According to LDA, Zr2TaC3 (P-3m1) has a density of states within about 0.2 eV of the Fermi level of 0.252 states/eV per atom.